Simulation summary

Within r2SCAN+SOC, the (111) surface of Sc2Rh6B (Fm-3m) (9.1 Å film) is found to have a work function of 4.58 eV. LiC₆(101̄0) surface (P6/mmm, hexagonal) (thickness t = 3.7 Å) was studied in DFT (LDA), where its density of states within about 0.2 eV of the Fermi level equals 0.185 states/eV per atom. Within DFT (LDA), the (10-10) surface of NiAgBi2 (P-3m1) (11.1 Å film) is found to have a surface energy of 0.90 J/m². CoMoGe₄(110) surface (Pmc2₁, orthorhombic) (thickness t = 9.5 Å) was studied in DFT-r2SCAN, where its density of states within about 0.2 eV of the Fermi level equals 0.473 states/eV per atom. Within DFT-HSE06, a neutral Mg_Co center (4-fold site) in Co₆MgSbAs₃ (P6̄m2, hexagonal) (supercell size: 33 atoms) is found to have a density of states within about 0.4 eV of the Fermi level of 0.204 states/eV per atom, a spin polarisation near the Fermi level of 36.16 %, a net spin moment of the cell of 19.03 μB and a largest spin moment on one atom of 1.804 μB. Within HSE12s, HgCu₂GeSSe₃(010) surface (Cm, monoclinic) (thickness t = 8.0 Å) is found to have an electron affinity of 4.40 eV. Within M06-SX, B1 magnesium telluride is found to have an onset of strong absorption (10 per μm) of 3.301 eV, a reflectance at 589 nm of 24.35 %, a refractive index at 589 nm of 2.948, an extinction coefficient at 589 nm of 0.000, a refractive index at 193 nm of 2.117 and an extinction coefficient at 193 nm of 2.887. Al₂Ca₃Ge₄(110) surface (C2/m, monoclinic) (thickness t = 11.5 Å) was studied in BLYP (remark: doubtful: it includes the strain energy of another functional's geometry), where its surface energy equals 0.56 J/m². In substituting for Ag in SrAg3Al2 (P6/mmm) (1 in 18) was studied in DFT-r2SCAN, where its substitution energy equals -0.05 eV. Within vdW-DF-cx, an Au_Ir center in IrTiSi (Pnma, orthorhombic) (substituted fraction x = 1/8) is found to have a density of states within about 0.4 eV of the Fermi level of 0.645 states/eV per atom. Pd₄MgBa₂Sb₃ (P4̄m2, tetragonal) was studied in HISS, where its density of states within about 0.4 eV of the Fermi level equals 0.336 states/eV per atom. Rh₄IrNb₅(101) surface (P4/mmm, tetragonal) (thickness t = 8.4 Å) was studied in PET-OMAD-S (machine-learned potential), where its surface energy equals 2.61 J/m².